According to r2SCAN+rVV10, lutetium-doped Hf0.5Zr0.5O2 in the polar Pca2_1 phase, Lu on 6.25% of cation sites with compensating V_O on 1.56% of O sites ((001) film, -2% biaxial strain, one Hf15Zr15Lu2O63 SQS) has an average Born effective charge of Lu of 3.87 e, an average Born effective charge of Hf of 5.22 e, an average Born effective charge of Zr of 5.31 e and an average Born effective charge of O of -2.63 e.
At the r2SCAN+rVV10 level, monoclinic (P21/c) ZrO2 with Lu on 6.25% of the cation sites and compensating vacancies on 1.56% of the O sites (clamped to the polar phase's (001) plane at 0% biaxial strain, in its own lowest orientation, one quasi-random Zr30Lu2O63 cell) shows an average Born effective charge of Lu of 3.83 e, an average Born effective charge of Zr of 5.27 e and an average Born effective charge of O of -2.63 e.
According to r2SCAN+rVV10, P42/nmc tetragonal HfO2, Lu on 18.8% of cation sites, compensating O vacancies on 4.69% of O sites (0 GPa, Hf26Lu6O61 quasirandom supercell, single configuration) (remark: the tetragonal cell is distorted, and is tetragonal only on average; nearer to cubic than to tetragonal) has an average Born effective charge of Lu of 3.87 e, an average Born effective charge of Hf of 5.19 e and an average Born effective charge of O of -2.59 e.